Dy2PrK3Te6 (C2/m, monoclinic) / r2SCAN+rVV10 / m_e*[010]: 0.42 m0 / m_e*[100]: 0.42 m0 / electron effective mass perpendicular to the ab plane: 0.73 m0
Cu4Y3Ge2 (P-62m, hexagonal) / DFT (r2SCAN) / shear modulus G: 49.3 GPa / Young's modulus: 126 GPa / Poisson's ratio ν: 0.28 / D_calc: 6.72 g/cm³ / K: 94.9 GPa / universal anisotropy factor A_U: 0.58
CuBrCl (Cmc21, orthorhombic) / r2SCAN+rVV10 / distance between the nearest copper and chlorine atoms: 2.29 angstrom / distance between the nearest copper and bromine atoms: 2.41 angstrom
Y4C2As (Cmcm) / DFT (r2SCAN) / ⟨V_Bader⟩(Y): 16.2 Å3 / ⟨V_Bader⟩(C): 21.6 Å3 / ⟨V_Bader⟩(As): 33.7 Å3
Pa8Ce (I4/mmm, tetragonal) / DFT (r2SCAN) / mean interband ε″ (800–2500 nm): 59
C24H36N2O4S2 (P-1, triclinic) / r2SCAN+rVV10 / calculated E_g^dir: 3.86 eV
Al3PuB4O12 (C2, monoclinic) / DFT (r2SCAN) / m_e*[010]: 28 m0 / effective mass of electrons at an angle of 2° to the normal of the ab plane: 32 m0
ReCa2RbN4 (Pmn21, orthorhombic) / r2SCAN+SOC / spin splitting of the valence band: 0.00 meV / conduction-band spin splitting: 5 meV
CrCaAs2 (R-3m, rhombohedral) / DFT (r2SCAN) / L*: 68 / a* (CIELAB colour): -2 / CIELAB b* (+ yellow, − blue): -1 / colour coordinate C* (CIELAB): 3
Sn2Au4MgBa (R-3m, rhombohedral) / DFT (r2SCAN) / ε′(633 nm): -7.4 / imaginary part of the dielectric function at 633 nm: 17
Sc4YS5 (Immm, orthorhombic) / DFT (r2SCAN) / imaginary part of the interband dielectric function at 0.5 eV: 6.7 / imaginary part of the interband dielectric function at 0.75 eV: 3.0 / imaginary part of the interband dielectric function at 1 eV: 2.0 / imaginary part of the interband dielectric function at 1.25 eV: 1.6 / imaginary part of the interband dielectric function at 1.5 eV: 1.5 / imaginary part of the interband dielectric function at 2 eV: 1.5
CrTiMoO6 (P42nm) / r2SCAN+U / n(Cr 3d) per atom summed over filled states: 4.0 / normalized first moment of the occupied Cr 3d projected density of states about the VBM: -2.40 eV / n(Ti 3d) per atom summed over filled states: 1.8 / normalized first moment of the occupied Ti 3d projected density of states about the VBM: -4.31 eV / n(Mo 4d) per atom summed over filled states: 3.5 / normalized first moment of the occupied Mo 4d projected density of states about the VBM: -4.41 eV
Ir2NiSc4 (R-3m, rhombohedral) / DFT (r2SCAN) (remark: metallic, and in good metals electrons carry most of the heat) / B/G: 2.50 / longitudinal acoustic velocity: 4.89 km s⁻¹ / transverse elastic wave velocity v_t: 2.50 km s⁻¹ / Debye velocity: 2.80 km s⁻¹ / characteristic Debye temperature Θ: 316 K / κ_min: 0.79 W/m-K
NbTi2Zr (Pmma, orthorhombic) / DFT (r2SCAN) / net magnetization: 0.00 Bohr magnetons per atom
PaSc3S6 (P21/m, monoclinic) / hybrid DFT (HSE06) / calculated band gap: 0.00 eV
Y6Zn2Bi (Immm) / DFT (r2SCAN) / resistivity × MFP, worst axis: 74.1 ×10⁻¹⁶ Ω m²
AgK2GeCl5 (Cmc21, orthorhombic) / r2SCAN+rVV10 / n(Ge 4p) per atom summed over filled states: 1.6 / n(Cl 3p) per atom summed over filled states: 5.6 / normalized first moment of the occupied Cl 3p projected density of states about the VBM: -2.72 eV
IrTi4Hf (C2/m, monoclinic) / DFT (r2SCAN) / calculated band gap: 0.00 eV
Rh6LaSi4 (P-6m2, hexagonal) / DFT (r2SCAN) / R(450 nm): 48 % / R(550 nm): 53 % / R(633 nm): 56 % / R(650 nm): 57 %
C36H34O4 (P-1) / r2SCAN+SOC / SOC-corrected r2SCAN band gap: 1.54 eV
CdRb2I2Cl2 (I4/mmm, tetragonal) / r2SCAN+rVV10 / CBM effective mass: 0.48 m0
Ba5Si4 (C2/m) / DFT (r2SCAN) / N(E_F): 0.23 per eV per atom
Np2LiK3S6 (C2/m, monoclinic) / r2SCAN+rVV10 / magnitude of m_s(Np) with SOC: 2.77 Bohr magnetons
C16H14BN6Tl (P21, monoclinic) / r2SCAN+rVV10 / B/G: 3.52 / longitudinal acoustic velocity: 2.89 km s⁻¹ / transverse elastic wave velocity v_t: 1.31 km s⁻¹ / Debye velocity: 1.48 km s⁻¹ / characteristic Debye temperature Θ: 202 K / κ_min: 0.65 W/m-K